Simulation summary

Formula, Space group, Functional, Remark, Formation energy per atom [eV per atom]
SnTlAlHgBr₄, "Cm, no. 8", DFT-r2SCAN, -, -0.7
Sn₂CdTe₂Se, "C2, no. 5", vdW-DF3-opt2, doubtful: it includes the strain energy of another functional's geometry, -0.3
SnZnScMg, "F4̄3m, no. 216", PET-OMAD-S (machine-learned potential), -, -0.3
CaRbSb, "P4/nmm, no. 129", DFT-r2SCAN, -, -1.0
InGaK₂O₄, "P2/m, no. 10", MACE-MPA-0+D3(BJ) (machine-learned potential), -, -1.9
BaAsH, P21/m, PET-OMat-S (machine-learned potential), -, -0.7
Mo₄Sr₂Si₃GeC₂, "I4mm, no. 107", DFT-r2SCAN, -, -0.3
TaZr2Si3C6, P3m1, rMS-RPBEl, -, 0.0
Pd₅Ta, "Cmmm, no. 65", DFT-r2SCAN, -, -0.4
Sn2Te3, R-3m, rVV10, -, -0.2
AuPdPtLa, "Pmmm, no. 47", TPSS, -, -0.7
AuBaGe₂, "R3̄m, no. 166", PET-OMat-S (machine-learned potential), -, -0.5
Li₄Si₂SeS₅, "P1, no. 1", DFT-PBEsol, -, -1.1
SiGe₃, "R3m, no. 160", optB86b-vdW, -, 0.0
TaNiF₆, "Fm3̄m, no. 225", DFT-PBEsol, doubtful, -2.5
Sc₅LuN₆, "P3̄m1, no. 164", DFT-r2SCAN, -, -2.2
Cu2CdGeS2Te2, Fmm2, PET-MAD-S 1.6 (machine-learned potential), -, -0.3
Pt₃IrSi₈, "Pm3̄m, no. 221", DFT-HSE06, -, -0.6
MgSrBaB₂O₆, "Cm, no. 8", vdW-DF-C09, doubtful: it includes the strain energy of another functional's geometry, -3.1
Tl₃FBr₂, "Immm, no. 71", DFT-PBEsol, -, -1.1
MoLaN₃, "P2₁/m, no. 11", DFT-HSE06, -, -0.9
B₂Al₂P₃As, "P3m1, no. 156", PET-OMat-S (machine-learned potential), -, -0.2
Sc₂LuS₃, "P3̄m1, no. 164", DFT (LDA), -, -2.1
Pd₆ZrSb, "P4/mmm, no. 123", r2SCAN+SOC, -, -0.6